Calculated properties

- GeBiSbTe4 in R3m, No. 160, atomically thin sheet, 1 layer: DFT-HSE06 (remark: doubtful) ionization energy 5.28 eV
- L10 AuAg in P4/mmm: PET-OMat-S (machine-learned potential) formation energy -0.07 eV per atom [measured: Ag0.5Au0.5 (alloy, Fm-3m): formation enthalpy -0.95 kcal/mol (solid solution)]
- wurtzite boron nitride: PBE+D2 calculated electronic band gap 5.22 eV [measured: BN (hexagonal, P63/mmc): band gap 5.9 eV (direct)]
- TiTaMo6 in P4/mmm, No. 123: DFT-PBE density of electronic states g(E) within roughly 0.4 eV on either side of the Fermi level 0.644 states/eV per atom